Simulation summary

Formula & Symmetry & Case & Method & Remark & Result \\
\hline
4H-silicon carbide & P6$_3$mc & gallium at the silicon position, on the 2b site with 4 C neighbours at a mean 1.89 Å, with the pure elements as reservoirs & HSE06 & not checked against measurements & formation energy with Fermi level in mid gap 1.75 eV; most stable charge with Fermi level in mid gap -1 e; formation energy with Fermi level at valence band top (charge 0) 2.98 eV; formation energy with Fermi level at valence band top (charge -1) 3.31 eV \\
rhombohedral indium gallium zinc oxide & R3m & chromium at the gallium position, with the pure elements as reservoirs & r2SCAN with HSE06 band edges & not checked against measurements & formation energy with Fermi level in mid gap -0.31 eV; most stable charge with Fermi level in mid gap 1 e \\
rutile magnesium fluoride & P4$_2$/mnm & silicon at the magnesium position, with the pure elements as reservoirs & HSE06 & not checked against measurements & formation energy with Fermi level in mid gap 2.83 eV; most stable charge with Fermi level in mid gap 2 e; formation energy with Fermi level at valence band top (charge +2) -6.64 eV; formation energy with Fermi level at valence band top (charge 0) 6.74 eV \\
LiNbO3-type lithium tantalate & - & tin at the tantalum position, with the pure elements as reservoirs & r2SCAN with HSE06 band edges & not checked against measurements & formation energy with Fermi level in mid gap 5.43 eV; most stable charge with Fermi level in mid gap -1 e \\
trigonal yttrium oxyfluoride & - & titanium at the yttrium position, with the pure elements as reservoirs & r2SCAN with HSE06 band edges & not checked against measurements & formation energy with Fermi level in mid gap 2.19 eV; most stable charge with Fermi level in mid gap 1 e \\
tetragonal ordered Ge$_{0.25}$Si$_{0.75}$ & P$\bar{4}$m2 & gadolinium at the germanium position, an ordered alloy, with the pure elements as reservoirs & HSE06 & the guest's 4f shell is frozen; not checked against measurements & formation energy with Fermi level in mid gap 2.40 eV; most stable charge with Fermi level in mid gap -1 e; formation energy with Fermi level at valence band top (charge +1) 2.28 eV; formation energy with Fermi level at valence band top (charge 0) 2.43 eV; formation energy with Fermi level at valence band top (charge -1) 2.86 eV \\
zinc blende aluminum phosphide & - & iron interstitial defect, with the pure elements as reservoirs & rev-vdW-DF2 with HSE06 band edges & a lower state may be missing; not checked against measurements & formation energy with Fermi level in mid gap 1.97 eV; most stable charge with Fermi level in mid gap 1 e \\
bixbyite dysprosium oxide & - & lithium interstitial defect, with the pure elements as reservoirs & HSE06 & a lower state may be missing; the guest's 4f shell is frozen; not checked against measurements & formation energy with Fermi level in mid gap -0.89 eV; most stable charge with Fermi level in mid gap 1 e; formation energy with Fermi level at valence band top (charge +1) -3.63 eV; formation energy with Fermi level at valence band top (charge 0) 1.37 eV \\